{"compound": "single Ag adatom at a close-packed step of V(110)", "method": "r²SCAN+rVV10", "remark": "this method missed its lab check on barriers", "hopping barrier along the step's foot [eV]": 0.128, "Ehrlich-Schwoebel barrier by a hop (descent saddle less terrace saddle) [eV]": 0.834}
{"compound": "one Ag adatom at the A step of Zr(0001), the step with a square microfacet", "method": "RPBE", "remark": "the same calculation in r2SCAN+rVV10 missed its lab check on barriers; the program warned about an electronic state; the slab's magnetism may be an artefact", "hopping barrier along the step's foot [eV]": 0.245, "barrier for descending the step by a hop, from its upper edge [eV]": 0.371, "Ehrlich-Schwoebel barrier by a hop (descent saddle less terrace saddle) [eV]": 0.437}